## the reaction Ru(acac)2(CO)2* → Ru(CH3C(O)CHC(CH2)O)(acac)(CO)2* + H* on Ru(0001) precovered with 1.9 acac per nm², 1.59 nm² cell, acac: acetylacetonate
harmonic transition-state theory on rev-vdW-DF2 results
remark: this method missed its lab check on clean surfaces' barriers; may be too fast, as any rise to the separated fragments isn't counted
log10 kf(200 °C) in s⁻¹: 11.3
log10 kf(300 °C) in s⁻¹: 11.6
log10 kf(400 °C) in s⁻¹: 11.7

## sapphire (Al2O3), germanium–vacancy complex (GeAl–VAl), charge -1, spin 1/2, about C1 symmetry, nucleus: O with 3 Al at 1.77 to 1.84 Å, 2.7 Å from the atom with the most spin
r2SCAN on HSE06 geometries results
nuclear quadrupole coupling constant of ¹⁷O: 3.80 MHz
Voronoi spin population of the atom: 0.036 electrons

## amorphous InGaZnO4 (a-InGaZnO4), O atom (bonded to 2 Ga and 1 Zn; 1.86 Å from the defect) at interstitial H (charge +1; as a hydroxyl; nearest metals Ga at 2.4 Å, In at 2.6 Å, Ga at 2.8 Å, Ga at 2.9 Å and Zn at 3.0 Å)
LAK on r2SCAN geometries results
remark: such values missed their lab check; a learned potential made the glass; includes a lasting rearrangement of the glass
¹⁷O QCC (C_Q): 3.27 MHz

## diamond-cubic Ge in Fd-3m, Al on Ge's site next to interstitial O, at the measured lattice, charge -1, atom: Ge with 1 O at 1.76 Å and 3 Ge at 2.42 to 2.43 Å, 1.8 Å from the defect
HSE06 ΔSCF on r2SCAN geometries results
remark: such values missed their lab check; one k-point can split like atoms by about 0.3 eV; it made Ge-O's shifts about four times too small
Ge 2p core-level binding energy shift from the defect-free crystal: -0.11 eV

## amorphous HfO2 with 6.7 OH per nm², reaction C4H12NSi* + H2 → C4H13NSi + H* at a full inhibitor layer of bis(dimethylamino)dimethylsilane (bound by SiMe2(NMe2)2 + H* → SiC4H12N* + C2H7N; 1.7 per nm²), 1.19 nm² cell, gas at 10 Pa
transition-state theory on rev-vdW-DF2//r2SCAN+rVV10 results
remark: r2SCAN+rVV10 missed its lab check on layers' densities and losses; from a constrained structure, not a true saddle; one patch of a glass that a learned potential made; with estimated vibrations
log₁₀ of the net reaction rate per surface site (s⁻¹) at 150 °C, side reactions ignored: -28.9
log₁₀ of the net reaction rate per surface site (s⁻¹) at 250 °C, side reactions ignored: -23.1
log₁₀ of the net reaction rate per surface site (s⁻¹) at 350 °C, side reactions ignored: -19.1
log₁₀ of the net reaction rate per surface site (s⁻¹) at 450 °C, side reactions ignored: -16.2

## palladium impurity diffusion along the Σ7 [-111](321) STGB of FCC gold
DFT-PBEsol results
remark: the same calculation in r2SCAN missed its lab check; may depend on the cell's width
total activation energy for diffusion along [1-45]: 1.17 eV
change in diffusion activation energy from bulk to boundary (direction of lowest activation energy): -0.70 eV
Qgb − Qv + E_seg (minimum over directions, E_seg < 0 for segregation): -0.66 eV

## orthorhombic (Pca2_1) Hf0.5Zr0.5O2(001) ferroelectric capacitor with Au(111) electrodes at zero bias, 8 cation layers thick, ordered alloy, fcc Au strained to match the film, abrupt interfaces, single domain, polarization relative to cubic fluorite
PBEsol with a finer k-mesh on r2SCAN+rVV10 geometries results
remark: the same calculation in r2SCAN+rVV10 missed its lab check; an electrode reconstructed; includes any change in the interface's bonding
change in the interfacial barrier EC − EF on ferroelectric switching (P away from minus toward the electrode): 0.05 eV

## hydrogenated amorphous silicon carbide (a-SiC:H, 42 at.% H, Si40C44H60 cell), reaction Si-CH3 + HCl → Si-Cl + CH4 of one molecule with one Si-CH3 bond, bond with the minimum transition-state energy among those sampled
rev-vdW-DF2 on r2SCAN+rVV10 geometries results
remark: barely checked against measurements; the glass is a bond-switching model; probably about 0.2 eV too low, to judge by coupled cluster on molecules
reaction barrier measured from the molecule's most stable state beside the bond: 0.86 eV

## unsupported 6-cation-layer ZrO2 (001) slab cleaved from the monoclinic P21/c phase, 1 substitutional (NH)_O per 27 Å² of each surface
PBEsol on r2SCAN+rVV10 geometries results
remark: not checked against measurements
specific surface energy (mean of both faces, relative to the crystal and free NH3 and H2O at 0 K): 2.2 J/m2
relative energy ΔE with the bulk m-phase (P21/c) and isolated NH3 and H2O at 0 K as reference states: 613.2 meV per cation
reaction energy relative to the bare film per O replaced by NH, with NH3 consumed and H2O released (negative if favorable): 1.087 eV

## Si(111) surface with each topmost Si atom bonded to one F atom, etch step (*Si)SiF3 + HCl(g) → *SiH + SiClF3(g) (HCl breaking the last Si-Si back bond; once the site has reacted with 2 F2), in-plane cell area of 1.15 nm²
transition-state theory on rev-vdW-DF2//r2SCAN+rVV10 results
remark: r2SCAN+rVV10 missed its lab check on barriers; a lower path may exist; an adsorbed atom starts beneath the surface; other bonds change too
log10 of the forward rate per vacant site (s⁻¹) from the gas at a reactant partial pressure of 1 Torr and 25 °C: -20.1
log10 of the forward rate per vacant site (s⁻¹) from the gas at a reactant partial pressure of 1 Torr and 250 °C: -10.3
log10 of the forward rate per vacant site (s⁻¹) from the gas at a reactant partial pressure of 1 Torr and 600 °C: -4.9

## single-silanol-terminated (101) surface of α-cristobalite SiO2 with a hydroxyl density of 4.9 nm⁻², etch step (*O)Si(OH)3 + HF(g) → *OH + SiF(OH)3(g) (HF breaking the last Si-O back bond; once the site has reacted with 2 H2O), in-plane cell area of 1.63 nm²
HSE06-D3(BJ)//r2SCAN+rVV10 with a ωB97M-V cluster correction results
remark: not checked against measurements
adsorption energy of the pre-reaction complex (negative if exothermic): -0.71 eV
ΔE (separated reactants → separated products): 0.37 eV
reaction energy from separated reactants to adsorbed products: -0.83 eV
energy required to desorb the volatile reaction product: 1.21 eV

## carbon-bridged OSG (SiCOH) with bridging CH2:O = 1:3 (model Si32C16O48H32), reaction Si-C + HCl → Si-Cl + H-C of one molecule with one Si-C bond, attack at the Si of one SiO2C2 unit, 1.85 Å bond taken as typical, leaving C attached to 2 H and 2 Si at 110°, 110° and 111° to this bond
r2SCAN+rVV10 results
remark: this method missed its lab check on reaction energies; the glass is a bond-switching model
reaction energy ΔE referenced to the isolated molecule and the bare glass, negative if favorable: -0.10 eV

## gas-phase dissociative ionization e⁻ + RhCp(NCMe) → Rh(NCMe)⁺ (rearranged) + Cp + 2 e⁻, NCMe: acetonitrile
PBE0-D3(BJ)//ωB97X-D3(BJ) results
remark: not checked against measurements
thermodynamic threshold (T = 0 K): 9.25 eV

## (010) surface of fluorinated β-Ga2O3, 11.6 F atoms/nm², reaction GaBr* + F* + SiBr4(g) → GaBr2* + SiFBr3(g) at a top Ga atom (originally bonded to 3 F and 2 O), cell area 1.37 nm²
r2SCAN+rVV10 results
remark: not checked against measurements; a state may be metastable; the surface is metastable, as it has a lower form
reaction energy of the ligand uptake step: -0.54 eV

## amorphous In-Ga-Zn oxide (In:Ga:Zn = 1:2:1), In atom (bonded to 5 O; 3.77 Å from the defect) at an O vacancy holding one H (charge -1; as H on metal; the missing O was bonded to 1 In, 2 Ga and 1 Zn; nearest metals Ga at 1.8 Å, In at 2.0 Å, In at 2.2 Å, Zn at 2.5 Å and In at 3.2 Å)
LAK on r2SCAN geometries results
remark: such values missed their lab check, which had only other elements; a learned potential made the glass; the structure isn't a minimum in HSE06; metals trap two of the electrons, and in HSE06 such forms are almost never as stable as charge +1
¹¹⁵In quadrupolar coupling constant C_Q: -249 MHz

## dissociation of adsorbed CH3C(CH3)NC into adsorbed CH3C(CH2)NC and H on Ni/Si-terminated NiSi(111) at a preadsorbed Si coverage of 13.0 nm⁻², A = 1.16 nm²
harmonic transition-state theory on r2SCAN+rVV10//rev-vdW-DF2 results
remark: the same calculation in rev-vdW-DF2 missed its lab check on clean surfaces' barriers; the surface itself rearranges
300 °C reverse rate constant per site at unit coverages, log10(k/s⁻¹): 3.9